Q: What does HSE06 give for NiSnO3 [#148] (-2.25% [11-20] uniaxial strain, lateral dimensions fixed)?
A: The maximum local spin moment is 1.748 Bohr magnetons, the E(ε) − E(0) is 5.853 meV per atom and the σ_uniaxial (tensile > 0) is -7.599 GPa.

Q: What does MS-PBEl give for VGeO4 [#82] (-3% [001] uniaxial strain, lateral dimensions fixed)?
A: The maximum local spin moment is 0.949 Bohr magnetons.

Task: estimate the MS-B86bl result for CsOsF6 [#166].
Answer: maximum local spin moment 2.246 Bohr magnetons

Task: estimate the r2SCANh result for CuC4N2H4Cl2 [#12].
Answer: maximum local spin moment 0.659 Bohr magnetons

Task: estimate the LDA result for CoPt7 [Fm-3m].
Answer: maximum local spin moment 1.981 Bohr magnetons

Q: What does PBEsol give for V2CdCl6 [#12] (remark: not the ground state)?
A: The maximum local spin moment is 3.110 Bohr magnetons.

Task: estimate the PBEsol+SOC result for Cs2KMoBr6 [Fm-3m].
Answer: maximum local spin moment 2.406 Bohr magnetons and largest orbital moment magnitude on any atom 0.024 Bohr magnetons

Q: What does r2SCAN give for MoF5 [#15]?
A: The maximum local spin moment is 0.577 Bohr magnetons.